compound; symmetry; system; theory; remark; result
Au; Fm-3m; Nb migration by the vacancy mechanism, path: the lowest for long-range travel, on Au's site, paired with a vacancy of Au; DFT-r2SCAN; -; migration barrier Em 1.44 eV
bare monoclinic HfO2(-111); -; "reaction SiCl3* → SiCl2* + Cl* (further dissociation; following Si2Cl6 → SiCl3* + SiCl3*; the grafted Si is bonded to one O of the surface; SiCl3 = trichlorosilyl), 1.31 nm² simulation cell"; r²SCAN+rVV10; not checked against measurements; "reaction energy (negative = exothermic) -0.06 eV; energy of reaction to the product, lowest-energy site found -0.34 eV"
single W adatom on a single pseudomorphic layer of Cu on Ir(111); -; -; r²SCAN+rVV10; "the adatom is metastable, as it's lower once it enters or rearranges the surface; it's partly embedded in the top layer; the added element's arrangement is assumed"; place-exchange energy with a surface atom -1.660 eV
InGaZnO4 (space group R3m) doped with 1.4×10²¹ cm⁻³ P on 11.1% of the Zn sites; -; crystal with Ga and Zn in separate layers, periodic array of neutral dopants, at the undoped r2SCAN lattice, second-lowest competing form, site symmetry m; DFT-r2SCAN; not checked against measurements; "energy relative to the preferred form with site symmetry m 0.93 eV; mean bond distance between the phosphorus atom and its first neighbours 1.984 Å; shortest P nearest-neighbor distance 1.595 Å; max. P NN distance 2.353 Å; P offset from the regular lattice position 0.25 Å"
cobalt (Co); No. 194; under uniaxial tension along [0001], all other stress components relaxed; DFT-PBEsol; past the first instability in PBEsol; "dilatation at 27.5% applied strain in tension 19.2 %; dilatation at 30% applied strain in tension 21.2 %; dilatation at 32.5% applied strain in tension 23.2 %; dilatation at 35% applied strain in tension 25.2 %"
tetragonal strontium titanate; No. 140; substitutional Cd impurity at the Ti site (Cd_Ti), total magnetization (μB): 1 for q = -1, 0 for q = -2; DFT-r2SCAN; "one charge is never the lowest (negative U); one charge would lose its carrier to a band; depends on the cell's size; may include a distortion of the host itself; such values missed their lab check"; "effective phonon energy ħΩ in charge state -1, along the -1/-2 configuration coordinate 29 meV; E(q = -2, Req of q = -1) − E(q = -2, Req of q = -2) 0.62 eV; HR factor, q = -2, starting at the q = -1 geometry 11; effective phonon energy ħΩ in charge state -2, along the -1/-2 configuration coordinate 38 meV; emission linewidth at 0 K for electron capture by the -1 charge state 0.48 eV"
the reaction Al(iPr-amd)(CH3)* → Al(iPr-amd)* + CH3* on Al-terminated NiAl(100); -; iPr-amd: N,N'-diisopropylacetamidinate; harmonic transition-state theory on optB88-vdW//rev-vdW-DF2; "the same calculation in rev-vdW-DF2 missed its lab check on barriers; a much lower path may exist"; "log10 of the forward rate constant in s⁻¹ at 200 °C 2.2; log10 of the forward rate constant in s⁻¹ at 300 °C 4.5; log10 of the forward rate constant in s⁻¹ at 400 °C 6.1; base-10 logarithm of the per-site reverse rate constant in s⁻¹ at 300 °C and unit coverages 4.0"
hexagonal La2O3(0001) hydroxylated to 10.0 OH groups per nm²; -; gain peak (mostly the O-H stretch of OH bonded to three La) in the infrared difference spectrum (after less before, reacting groups only, field normal to the surface, 20 cm-1 line width) of the step O-H* + MoO2Cl2 → O-MoO2Cl* + HCl, slab model with a cell area of 1.2 nm²; r²SCAN+rVV10; "such values missed their lab check in r2SCAN+rVV10; one of several forms of this termination; the product may have lower forms"; wave number (harmonic) 3795 cm^-1
a-GaZnO (Ga:Zn = 5:1); -; "Ga atom (neighbours O at 1.87, 1.93, 1.98 and 2.10 Å; H at 1.54 Å; nearest metal Ga at 2.89 Å; 1.54 Å from the defect) at an O vacancy holding one H (charge -1; as H on metal; the missing O was bonded to 3 Ga; nearest metals Ga at 1.6 Å, Ga at 1.7 Å, Ga at 2.2 Å, Ga at 3.2 Å and Ga at 3.3 Å)"; r²SCAN ΔSCF; "not checked against measurements; a learned potential made the glass; metals trap two of the electrons; without the cell's charged background, about 0.2 eV higher per unit of positive charge"; EB(Ga 2p) − ⟨EB(Ga 2p, defect-free film)⟩ -0.17 eV
W_n cluster (n = 2) on silylated α-cristobalite SiO2(101) (OSiMe3 coverage 2.4 nm⁻², OH coverage 2.4 nm⁻²); -; best structure from the search, no reaction with the substrate; HSE06+D3(BJ)//r²SCAN+rVV10; "the same calculation in r2SCAN+rVV10 missed its lab check; may include a change of the surface itself; an atom lies within the surface; rests on an intact structure that is metastable against reacting with the surface"; "energy released per atom when isolated adatoms aggregate into the cluster (positive if exothermic) 1.82 eV; binding energy of one atom to the rest of the adsorbed cluster, relative to an isolated adatom (positive if bound) 3.65 eV; average energy per atom needed to remove all atoms of the cluster from the surface to vacuum as free atoms 2.50 eV"
amorphous Ga-Zn oxide (Ga:Zn = 2:1); -; "Ga atom (bonded to 5 O; 3.66 Å from the defect) at interstitial H (charge -1; as H on metal; nearest metals Ga at 1.6 Å, Ga at 2.0 Å, Ga at 2.5 Å, Ga at 3.1 Å and Zn at 3.4 Å)"; LAK on r²SCAN geometries; "such values missed their lab check; a learned potential made the glass; usually not the lowest form at this charge; the sign means little, as η is near 1"; C_Q(⁷¹Ga) -17.9 MHz
RuCp2 adsorbed on Ge(110), with one H on each top Ge atom; -; coverage 0.74 per nm², intact; r²SCAN+rVV10; -; shortest nonbonded Ru···H distance between adsorbate Ru and surface H 3.39 Å
a-InGaO (In:Ga = 1:2); -; "In atom (bonded to 6 O; 3.62 Å from the defect) at an O vacancy (charge +2; the missing O was bonded to 1 In and 2 Ga; nearest metals In at 2.4 Å, Ga at 2.5 Å, Ga at 2.6 Å, Ga at 2.8 Å and Ga at 3.2 Å)"; LAK on r²SCAN geometries; "such values missed their lab check, which had only other elements; a learned potential made the glass; includes a lasting rearrangement of the glass"; ¹¹⁵In nuclear quadrupole coupling constant (C_Q) 226 MHz
TaAl3; I4/mmm; D022 structure, in shear on (001) along [010], other stresses relaxed; DFT-r2SCAN; -; "interatomic distance of the most elongated Ta-Al neighbor pair at 0% applied shear strain 2.861 Å; interatomic distance of the most elongated Ta-Al neighbor pair at 1.4% applied shear strain 2.883 Å; interatomic distance of the most elongated Ta-Al neighbor pair at 3.5% applied shear strain 2.918 Å; interatomic distance of the most elongated Ta-Al neighbor pair at 7% applied shear strain 2.983 Å; interatomic distance of the most elongated Ta-Al neighbor pair at 10.5% applied shear strain 3.055 Å; interatomic distance of the most elongated Ta-Al neighbor pair at 14% applied shear strain 3.136 Å"
otherwise hydrogen-covered silicon (111) face; -; band of the bend of GeH bonded to three Si (2 modes per cell) at the reacting site before the step Cl* + H* → HCl(g) (at two neighbouring top atoms (Ge-Cl and Ge-H)), slab model with a cell area of 1.2 nm²; DFT-PBEsol; not checked against measurements; IR band intensity per simulation cell (electric field along the surface normal) 0.0 km/mol
zinc-blende Ge0.5Si0.5; -; substitutional Pt impurity at the Si site (Pt_Si); r²SCAN with HSE06 band edges; unreliable, as a larger cell changes the relaxation energy greatly; reorganisation energy λ for electron capture by a centre of charge +1 0.18 eV
amorphous In-Ga-Zn-O (In:Ga:Zn = 10:1:1); -; "O atom (bonded to 4 In; 2.66 Å from the defect) (the lower in shift of 2 such) at an O vacancy with one H 3.1 Å away (charge -1; as H on metal; the missing O was bonded to 4 In; the metals nearest to the vacant site are In at 1.7 Å, In at 1.9 Å, In at 2.2 Å, In at 3.1 Å and In at 3.7 Å)"; DFT-r2SCAN; "not checked against measurements; a learned potential made the glass; it may ionize in a larger cell; metals trap two of the electrons, and in HSE06 such forms are almost never as stable as charge +1; without the cell's charged background, about 0.2 eV higher per unit of positive charge; with the core hole its sign may differ"; "initial-state oxygen 1s core-electron binding energy minus its mean value in the film without defects 0.26 eV; initial-state O 1s core-level shift (CLS) from the same atom's binding energy in the pristine structure -0.03 eV"
the reaction CoH(PF3)4(g) + 2 SiH3N(CH3)2(g) → CoSi2(s) + 2 HN(CH3)2(g) + 4 PF3(g) + 5/2 H2(g); -; -; rev-vdW-DF2; this method missed its lab check, putting depositions too far uphill; "reaction energy (electronic) 0.84 eV; Gibbs reaction energy at 200 °C, all gases at 1 bar each -3.01 eV; Gibbs reaction energy at 300 °C, all gases at 1 bar each -3.76 eV; Gibbs reaction energy at 400 °C, all gases at 1 bar each -4.51 eV"
amorphous In-Ga-Zn-O (In:Ga:Zn = 3:2:1); -; "11 O atoms (those within 4 Å of the defect) at an O vacancy holding one H (charge -1; as H on metal; the missing O was bonded to 1 In and 2 Ga; nearest metals Ga at 1.8 Å, In at 2.4 Å, Ga at 2.8 Å, In at 3.4 Å and Ga at 3.5 Å)"; DFT-r2SCAN; "not checked against measurements; a learned potential made the glass; it may ionize in a larger cell; metals trap two of the electrons, and in HSE06 such forms are almost never as stable as charge +1; without the cell's charged background, about 0.2 eV higher per unit of positive charge"; mean initial-state chemical shift in O 1s binding energy with respect to the same sites in the defect-free host -0.06 eV
Cu(Me-amd) adsorbed on Al-terminated θ-CuAl2(001) precovered with 21.9 Cu per nm²; -; 1.46 nm² cell, Me-amd: N,N'-dimethylacetamidinate; RPBE//rev-vdW-DF2; "the same calculation in rev-vdW-DF2 missed its lab check on clean surfaces; the surface itself rearranges; the layer rearranges into a lower form than its reference; an adsorbed state may be short-lived; the layer has a lower arrangement that the search missed; the layer is metastable"; E_ads (negative if bound) -3.04 eV
indium phosphide (InP); -; substitutional Cd impurity at the In site adjacent to a substitutional Cd impurity at the In site (Cd_In–Cd_In), charge -1, spin 1/2, about C2v symmetry, nucleus: P with 2 In at 2.52 Å and 2 Cd at 2.60 Å, with the most spin; DD-PBE0 on HSE06 geometries; "probably depends on the cell's size; the isotropic part lacks core polarization"; "³¹P isotropic hyperfine interaction a_iso 28.2 MHz; axial hyperfine parameter b of phosphorus-31 (with A∥ = a + 2b) 88.8 MHz"
a single Mn adatom on Rh(110); -; -; transition-state theory on PBEsol; the same calculation in r2SCAN+rVV10 missed its lab check on barriers; "site-to-site jump frequency per path along the second-easiest direction at 25 °C 2.1e-11 s⁻¹; site-to-site jump frequency per path along the second-easiest direction at 100 °C 9.5e-07 s⁻¹; site-to-site jump frequency per path along the second-easiest direction at 250 °C 0.19 s⁻¹; site-to-site jump frequency per path along the second-easiest direction at 400 °C 170 s⁻¹"
beta-gallium oxide; No. 12; substitutional K impurity at the Ga site (K_Ga), charge -1, spin 1/2, on the Ga site with 6 O at a mean 2.00 Å, about C1 symmetry, nucleus: K with 7 O at 2.29 to 2.99 Å, part of the defect, 2.35 Å from the atom with the most spin; DD-PBE0 on HSE06 geometries; "this charge is never the stable one; the isotropic part lacks core polarization"; "isotropic hyperfine constant a_iso of potassium-39 9.40 MHz; anisotropic ³⁹K hyperfine constant b (A∥ = a + 2b) 4.84 MHz"
wurtzite-structure AlN containing 16.7 at.% zinc and 16.7 at.% germanium relative to total cations; -; zero stress, one Al32Zn8Ge8N48 SQS supercell, coherent switching path through the planar layered-hexagonal structure; DFT-r2SCAN; not checked against measurements; "polarization switching barrier 344.7 meV per formula unit; energy of the switched state referenced to the as-built state, dopants staying on the same sites -3.0 meV per formula unit; c-axis spontaneous polarization, half the polarization change on switching 135.6 μC/cm2"